First-principles data

When F⁻ attack on an AlF<sub>2</sub>(H<sub>2</sub>O)-NHAl(OH)<sub>2</sub>(H<sub>2</sub>O) cluster representing AlN with Al–N bond rupture in aqueous medium (3 extra explicit H2O, [etchant] = 1 M, incoming ligand coordinates to the metal first) is calculated with ωB97M-V/SMD//B3LYP-D4 (remark: this method missed its lab check; the metal has fewer neighbors than in many solids, so may react far more easily than its film; the metal may hold too few waters; ωB97M-V's barriers on metals are below measured ones; forms with a further bridge, which can be much lower, were left out), the gas-phase electronic energy component of the Gibbs free energy of activation at 25 °C is 7.8 kJ/mol, the implicit solvation contribution to the free energy barrier at 25 °C is 53.0 kJ/mol, the zero-point vibrational energy (ZPVE) contribution to the Gibbs energy of activation at 25 °C is -7.9 kJ/mol, the thermal enthalpy contribution to ΔG‡ at 25 °C is 1.2 kJ/mol and the entropy correction (-TΔS) to the Gibbs activation energy at 25 °C is -4.4 kJ/mol.

When the attack of aqueous HF<sub>2</sub>⁻, accompanied by NH<sub>4</sub>⁺, that breaks the Ge–Ge bond of the Ge cluster model GeH(GeH<sub>3</sub>)(OH)-GeH<sub>3</sub> (3 additional explicit water molecules, 1 M preassociated etchant, direct pathway without adduct formation) is calculated with ωB97M-V/SMD//B3LYP-D4 (remark: this method missed its lab check; a lower path may exist; ωB97M-V's barriers for Ge and SiGe are far above those from measured etch rates), the gas-phase electronic energy component of the Gibbs free energy of activation at 25 °C is 69.6 kJ/mol, the implicit solvation contribution to the free energy barrier at 25 °C is 12.6 kJ/mol, the zero-point vibrational energy (ZPVE) contribution to the Gibbs energy of activation at 25 °C is 3.4 kJ/mol, the thermal enthalpy contribution to ΔG‡ at 25 °C is 2.8 kJ/mol and the entropy correction (-TΔS) to the Gibbs activation energy at 25 °C is 48.6 kJ/mol.

When the aqueous cleavage of the Si-C bond of SiF3-C(SiH3)3 (a cluster model of SiC or SiCO) by F⁻ (3 further explicit waters, etchant at 1 mol/L, associative path) is calculated with ωB97M-V/SMD//B3LYP-D4 (remark: this method missed its lab check; rough, as its top isn't a saddle), the gas-phase electronic energy component of the Gibbs free energy of activation at 25 °C is 130.7 kJ/mol, the implicit solvation contribution to the free energy barrier at 25 °C is -35.2 kJ/mol, the zero-point vibrational energy (ZPVE) contribution to the Gibbs energy of activation at 25 °C is -4.7 kJ/mol, the thermal enthalpy contribution to ΔG‡ at 25 °C is -2.9 kJ/mol and the entropy correction (-TΔS) to the Gibbs activation energy at 25 °C is 6.0 kJ/mol.

When Si-Si scission by NH<sub>2</sub>O⁻(aq) (Si model cluster: SiH(OH)<sub>2</sub>-SiH<sub>3</sub>) (microsolvated by 3 extra waters, 1 mol/L etchant, associative route) is calculated with ωB97M-V/SMD//B3LYP-D4 (remark: this method missed its lab check), the gas-phase electronic energy component of the Gibbs free energy of activation at 25 °C is 39.2 kJ/mol, the implicit solvation contribution to the free energy barrier at 25 °C is -11.1 kJ/mol, the zero-point vibrational energy (ZPVE) contribution to the Gibbs energy of activation at 25 °C is -1.7 kJ/mol, the thermal enthalpy contribution to ΔG‡ at 25 °C is -2.9 kJ/mol and the entropy correction (-TΔS) to the Gibbs activation energy at 25 °C is 8.5 kJ/mol.

We ran ωB97M-V/SMD//B3LYP-D4 on HF<sub>2</sub>⁻ attack on a GeH<sub>2</sub>(SiH<sub>3</sub>)-SiH<sub>3</sub> cluster representing SiGe with Ge–Si bond rupture in aqueous medium (6 extra explicit H2O, [etchant] = 1 M, direct route, no adduct) (remark: this method missed its lab check; ωB97M-V's barriers for Ge and SiGe are far above those from measured etch rates) and found that its gas-phase electronic energy component of the Gibbs free energy of activation at 25 °C is 116.8 kJ/mol, its implicit solvation contribution to the free energy barrier at 25 °C is 8.0 kJ/mol, its zero-point vibrational energy (ZPVE) contribution to the Gibbs energy of activation at 25 °C is -9.1 kJ/mol, its thermal enthalpy contribution to ΔG‡ at 25 °C is 5.8 kJ/mol and its entropy correction (-TΔS) to the Gibbs activation energy at 25 °C is 40.1 kJ/mol.

When aqueous Ge-O scission with H<sub>3</sub>PO<sub>4</sub> as the etching species (GeH(SiH<sub>3</sub>)<sub>2</sub>-OH cluster for SiGe) (microsolvated by 3 extra waters, 1 mol/L etchant, associative route) is calculated with ωB97M-V/SMD//B3LYP-D4 (remark: this method missed its lab check), the gas-phase electronic energy component of the Gibbs free energy of activation at 25 °C is -65.3 kJ/mol, the implicit solvation contribution to the free energy barrier at 25 °C is 50.0 kJ/mol, the zero-point vibrational energy (ZPVE) contribution to the Gibbs energy of activation at 25 °C is 1.4 kJ/mol, the thermal enthalpy contribution to ΔG‡ at 25 °C is -0.2 kJ/mol and the entropy correction (-TΔS) to the Gibbs activation energy at 25 °C is 55.0 kJ/mol.

We ran ωB97M-V/SMD//B3LYP-D4 on Zr–O bond cleavage in the zirconium silicate cluster model Zr(OH)<sub>3</sub>–OSi(OH)<sub>3</sub> by HF with H<sub>3</sub>O⁺ in aqueous solution (pathway with the new ligand coordinating to the metal first, 3 additional explicit waters, preformed etchant complex at 1 mol/L) (remark: this method missed its lab check; the metal has fewer neighbors than in many solids, so may react far more easily than its film; the metal may hold too few waters; ωB97M-V's barriers on metals are below measured ones; forms with a further bridge, which can be much lower, were left out) and found that its gas-phase electronic energy component of the Gibbs free energy of activation at 25 °C is 53.7 kJ/mol, its implicit solvation contribution to the free energy barrier at 25 °C is -5.7 kJ/mol, its zero-point vibrational energy (ZPVE) contribution to the Gibbs energy of activation at 25 °C is 2.9 kJ/mol, its thermal enthalpy contribution to ΔG‡ at 25 °C is -4.0 kJ/mol and its entropy correction (-TΔS) to the Gibbs activation energy at 25 °C is 9.2 kJ/mol.

When the aqueous oxidation of the Ge-Sn bond of GeH2(OH)-SnH3 (a cluster model of GeSn) by peracetic acid (3 further explicit waters, etchant at 1 mol/L, one-step oxidation) is calculated with ωB97M-V/SMD//B3LYP-D4 (remark: this method missed its lab check), the gas-phase electronic energy component of the Gibbs free energy of activation at 25 °C is 103.5 kJ/mol, the implicit solvation contribution to the free energy barrier at 25 °C is -29.5 kJ/mol, the zero-point vibrational energy (ZPVE) contribution to the Gibbs energy of activation at 25 °C is -5.3 kJ/mol, the thermal enthalpy contribution to ΔG‡ at 25 °C is 5.9 kJ/mol and the entropy correction (-TΔS) to the Gibbs activation energy at 25 °C is 39.7 kJ/mol.

We ran ωB97M-V/SMD//B3LYP-D4 on SiGe oxide etching by H<sub>2</sub>PO<sub>4</sub>⁻(aq) (cluster Si(OH)<sub>3</sub>-OGe(OH)<sub>3</sub>, Si-O bond broken) (microsolvated by 3 extra waters, 1 mol/L etchant, associative route) (remark: this method missed its lab check) and found that its gas-phase electronic energy component of the Gibbs free energy of activation at 25 °C is 56.3 kJ/mol, its implicit solvation contribution to the free energy barrier at 25 °C is 2.3 kJ/mol, its zero-point vibrational energy (ZPVE) contribution to the Gibbs energy of activation at 25 °C is -4.8 kJ/mol, its thermal enthalpy contribution to ΔG‡ at 25 °C is -4.4 kJ/mol and its entropy correction (-TΔS) to the Gibbs activation energy at 25 °C is 11.3 kJ/mol.

We ran ωB97M-V/SMD//B3LYP-D4 on attack by H<sub>2</sub>O<sub>2</sub>, with retention of its O–O bond, that ruptures the Sc–O bond of a Sc(OH)<sub>2</sub>(H<sub>2</sub>O)-OSc(OH)<sub>2</sub>(H<sub>2</sub>O) cluster representing Sc<sub>2</sub>O<sub>3</sub> in aqueous medium (3 extra explicit H2O, [etchant] = 1 M, incoming ligand coordinates to the metal first) (remark: this method missed its lab check; the metal has fewer neighbors than in many solids, so may react far more easily than its film; the metal may hold too few waters; ωB97M-V's barriers on metals are below measured ones; forms with a further bridge, which can be much lower, were left out) and found that its gas-phase electronic energy component of the Gibbs free energy of activation at 25 °C is -8.1 kJ/mol, its implicit solvation contribution to the free energy barrier at 25 °C is 49.3 kJ/mol, its zero-point vibrational energy (ZPVE) contribution to the Gibbs energy of activation at 25 °C is 2.6 kJ/mol, its thermal enthalpy contribution to ΔG‡ at 25 °C is -5.6 kJ/mol and its entropy correction (-TΔS) to the Gibbs activation energy at 25 °C is 11.4 kJ/mol.

We ran ωB97M-V/SMD//B3LYP-D4 on aqueous Ga-P scission with H<sub>3</sub>PO<sub>4</sub> as the etching species (Ga(OH)<sub>2</sub>(H<sub>2</sub>O)-PH<sub>2</sub> cluster for GaP) (6 extra explicit H2O, [etchant] = 1 M, incoming ligand coordinates to the metal first) (remark: this method missed its lab check; the metal has fewer neighbors than in many solids, so may react far more easily than its film; the metal may hold too few waters; ωB97M-V's barriers on metals are below measured ones) and found that its gas-phase electronic energy component of the Gibbs free energy of activation at 25 °C is 114.9 kJ/mol, its implicit solvation contribution to the free energy barrier at 25 °C is -39.3 kJ/mol, its zero-point vibrational energy (ZPVE) contribution to the Gibbs energy of activation at 25 °C is -11.7 kJ/mol, its thermal enthalpy contribution to ΔG‡ at 25 °C is -2.8 kJ/mol and its entropy correction (-TΔS) to the Gibbs activation energy at 25 °C is 7.9 kJ/mol.

We ran ωB97M-V/SMD//B3LYP-D4 on aqueous Si-Ge scission with HF as the etching species (Si(OH)F<sub>2</sub>-GeH<sub>3</sub> cluster for SiGe) (microsolvated by 3 extra waters, 1 mol/L etchant, associative route) (remark: this method missed its lab check; ωB97M-V's barriers for Ge and SiGe are far above those from measured etch rates) and found that its gas-phase electronic energy component of the Gibbs free energy of activation at 25 °C is 82.0 kJ/mol, its implicit solvation contribution to the free energy barrier at 25 °C is -57.9 kJ/mol, its zero-point vibrational energy (ZPVE) contribution to the Gibbs energy of activation at 25 °C is 2.4 kJ/mol, its thermal enthalpy contribution to ΔG‡ at 25 °C is 2.3 kJ/mol and its entropy correction (-TΔS) to the Gibbs activation energy at 25 °C is 43.7 kJ/mol.